We ran r2SCAN on Ca4H6BrCl [C2/m] and found that its formation energy is -1.15 eV/atom.

We ran r2SCAN+D3(BJ) on a freestanding sheet of Ni5AlSe2 [I4/mmm] (layer count 3) and found that its mean distance to the nearest neighbour is 2.351 Å, its height between the outermost atoms is 24.70 Å and its mean spacing of the layers is 9.104 Å.

When KVCl6 [Imm2] is calculated with SevenNet-0 (machine-learned potential), the volume is 30.8 Å³/atom.

We ran r2SCAN on N incorporated on the S sublattice (N_S) (site 6 of 6) in TaSn4S6Se4 [P3m1] (site fraction 1/18) (remark: doubtful: it includes the strain energy of another functional's geometry) and found that its substitution energy is 2.94 eV.